Computed values

formula & symmetry & system & theory & average volume per atom [Å³/atom] \\
\hline
rhombohedral CdHfN2 & R-3m & -0.8% isotropic strain within the (0001) plane & PBEsol & 12.3 \\
MgTlF3 & Pm-3m & - & PBEsol & 13.5 \\
monoclinic IrRhPt10 & C2/m & +1.5% isotropic strain within the (001) plane & r²SCAN & 15.2 \\
rhombohedral ordered Ga0.75Al0.25As0.75Sb0.25 & R3m & - & HSE06 & 24.4 \\